| crystal | system | method | remark | electron affinity [eV] |
|---|---|---|---|---|
| Re2WS3Se3 | two-dimensional crystal, +1% biaxial strain in its plane | DFT (PBE) | doubtful | 4.2 |
| platinum disulfide (PtS2) | two-dimensional crystal | HSEsol | - | 4.5 |